{"compound": "indium orthovanadate", "space_group": "Cmcm, orthorhombic", "system": "Pd_V center, 1-in-6 replacement", "method": "DFT-r2SCAN", "energy of substitution [eV]": 11.44}
{"compound": "CsCl-type CoSi", "space_group": "Pm-3m", "system": "Mo substituting for Co, 1 in 16", "method": "DFT-r2SCAN", "energy of substitution [eV]": 0.51}
{"compound": "Ga4PAsSb2", "space_group": "I-4, tetragonal", "system": "N_P center, 1-in-4 replacement", "method": "DFT-PBEsol", "energy of substitution [eV]": 1.00}
{"compound": "K2HfTaO6", "space_group": "Fm-3m, cubic", "system": "Cs_K center, 1-in-8 replacement", "method": "PET-OMat-S (machine-learned potential)", "energy of substitution [eV]": 1.16}
{"compound": "tantalum disulphide", "space_group": "R-3m, rhombohedral", "system": "F_S center (site 1 of 2), 1-in-16 replacement", "method": "r2SCAN+D3(BJ)", "energy of substitution [eV]": -1.79}
{"compound": "La12AgAl3", "space_group": "P4/mmm, tetragonal", "system": "Cd_Al center (site 2 of 2), 1-in-6 replacement", "method": "PET-MAD-S 1.6 (machine-learned potential)", "energy of substitution [eV]": 0.04}
{"compound": "In5As2Sb3", "space_group": "Cm, monoclinic", "system": "Sn_Sb center (site 2 of 3), 1-in-9 replacement", "method": "DFT-PBEsol", "energy of substitution [eV]": 0.67}
{"compound": "strontium gallium tantalate", "space_group": "Fm-3m, cubic", "system": "S_O center, 1-in-18 replacement", "method": "DFT-HSE06", "remark": "doubtful: the cell's symmetry or starting geometry may have kept it from a lower structure", "energy of substitution [eV]": 4.06}
{"compound": "RuSn2", "space_group": "I4/mcm, tetragonal", "system": "As_Sn center, 1-in-16 replacement", "method": "DFT-HSE06", "remark": "doubtful: it includes the strain energy of another functional's geometry", "energy of substitution [eV]": 0.01}
{"compound": "YIrAl4Si2", "space_group": "P4/mmm", "system": "Fe substituting for Al, 1 in 16", "method": "DFT-PBEsol", "energy of substitution [eV]": 0.21}
{"compound": "RhIn5", "space_group": "Pmma", "system": "Pb substituting for In (site 2 of 4), 1 in 20", "method": "DFT-r2SCAN", "energy of substitution [eV]": 0.13}
{"compound": "BaCaPt2Ga2", "space_group": "P-3m1, trigonal", "system": "Mg_Ca center, 1-in-4 replacement", "method": "PET-OMAD-S (machine-learned potential)", "energy of substitution [eV]": 0.44}